compound & space group & case & method & remark & d(N–C) to the closest C atom [Å] & spring constant for stretching between nitrogen and the closest carbon atom [eV/Å²] & d(N–C) for the 2nd–3rd nearest C atoms [Å] & N–C stretching force constant for the 2nd to 3rd nearest C atoms [eV/Å²] \\
\hline
C & Fd-3m, No. 227 & nitrogen interstitial (N_{i}), charge -1 & HSE06 & from a small supercell, whose images affect the defect strongly & 1.27 & 67.8 & 1.37 & 33.9 \\